Computed values

Q: What does DFT-LDA give for the (11-20) surface plane of Hg2AsI (R3m, no. 160) (8.9 Å film)?
A: The average nearest-neighbor distance is 2.583 Å, the slab thickness between the outermost nuclei is 7.422 Å and the min. internuclear distance is 2.476 Å.

Q: What does DFT (PBEsol) give for the (010) surface plane of AgInBi (Imm2, no. 44) (6.3 Å film)?
A: The average nearest-neighbor distance is 2.990 Å, the slab thickness between the outermost nuclei is 4.561 Å and the min. internuclear distance is 2.856 Å.

Q: What does DFT (PBE) give for the (010) surface plane of Ga2AsSb (Pmc21, no. 26) (7.3 Å film)?
A: The average nearest-neighbor distance is 2.549 Å, the slab thickness between the outermost nuclei is 5.433 Å and the min. internuclear distance is 2.512 Å.

Task: estimate the PBE+D3(BJ) result for a sheet of ZrPCl (P3m1) (1 layer).
Answer: average nearest-neighbor distance 2.582 Å, thickness d from the bottommost to the topmost atom 3.068 Å and lattice constant a 3.672 Å